DFT results

Within HSE06, Mg4Sb2N in I4/mmm, tetragonal is found to have a formation energy of -0.53 eV/atom.